the gas-phase reaction BiH2(OH) → BiH + H2O | CCSD(T)//PBE0-D3(BJ) (remark: not checked against measurements; the products need a change of spin) | single-step enthalpy barrier at 298 K: 151.9 kJ/mol
the gas-phase reaction AsH2(NHMe) → AsH + MeNH2 | ωB97M(2)//PBE0-D3(BJ) (remark: not checked against measurements; the products need a change of spin) | single-step enthalpy barrier at 298 K: 191.3 kJ/mol
gas-phase reaction cyclo[CH2CH2CH2CH2CHCH] → chd + H2, chd: 1,3-cyclohexadiene | r2SCAN+rVV10//PBE0-D3(BJ) (remark: the same calculation in ωB97M-V missed its lab check on main-group barriers) | single-step activation enthalpy at 298 K: 229.9 kJ/mol
the gas-phase reaction IrO2 → Ir + O2 | r2SCAN-D4//PBE0-D3(BJ) (remark: the same calculation in ωB97M-V missed its lab check on main-group barriers; the saddle lies below the separated products; the program warned about an electronic state) | single-step activation enthalpy at 298 K: 437.3 kJ/mol
gas-phase reaction GaH2Et → GaH + C2H6 | ωB97M-V//PBE0-D3(BJ) (remark: not checked against measurements) | single-step enthalpy barrier at 298 K: 237.7 kJ/mol | Gibbs activation energy of the one-step reaction at 298 K and 1 bar: 241 kJ/mol | Gibbs activation energy of the one-step reaction at 500 K and 1 bar: 242 kJ/mol | Gibbs activation energy of the one-step reaction at 700 K and 1 bar: 244 kJ/mol
gas-phase ligand exchange SiH3N(CH3)2 + Al(C2H5)3 → SiH3CH2CH3 + Al(N(CH3)2)(C2H5)2 | r2SCAN-D4//ωB97X-D3(BJ) (remark: not checked against measurements) | Δ‡H at 298 K (singlet PES, referenced to separated reactants): -4.8 kJ/mol
gas-phase ligand exchange WH2Cp2 + Al(CH3)3 → WH(CH3)Cp2 + AlH(CH3)2 | PW6B95-D3(BJ)//ωB97X-D3(BJ) (remark: not checked against measurements) | Δ‡H at 298 K (singlet PES, referenced to separated reactants): 134.5 kJ/mol
SiHCl3 + HCOOH → SiCl3OCHO + H2 (gas-phase protonolysis) | PW6B95-D3(BJ)//ωB97X-D3(BJ) (remark: the same calculation in ωB97M-V missed its lab check on activation energies) | Δ‡H at 298 K (singlet PES, referenced to separated reactants): 95.2 kJ/mol
gas-phase reaction InMe3 + H2O → InMe2(OH) + CH4 | ωB97M-V//PBE0-D3(BJ) (remark: not checked against measurements; the barrier from the reactants' complex may be much higher) | one-step enthalpic barrier at 298 K, measured from the isolated reactants: 40.1 kJ/mol | one-step free-energy barrier at T = 298 K and p = 1 bar, measured from the isolated reactants: 82 kJ/mol | one-step free-energy barrier at T = 500 K and p = 1 bar, measured from the isolated reactants: 111 kJ/mol | one-step free-energy barrier at T = 700 K and p = 1 bar, measured from the isolated reactants: 140 kJ/mol
the gas-phase protolysis MoOF4 + N2H4 → MoO(NH2NH)F3 + HF | ωB97M-V//ωB97X-D3(BJ) (remark: this method missed its lab check on activation energies) | Δ‡H at 298 K (singlet PES, referenced to separated reactants): -6.0 kJ/mol
gas-phase reaction Si(OEt)4 → SiH(OEt)3 + MeCHO | r2SCAN-D4//PBE0-D3(BJ) (remark: not checked against measurements) | single-step enthalpy barrier at 298 K: 283.7 kJ/mol
gas-phase reaction SnCl3(OiPr) → SnHCl3 + Me2CO | CCSD(T)//PBE0-D3(BJ) (remark: not checked against measurements) | single-step enthalpy barrier at 298 K: 193.0 kJ/mol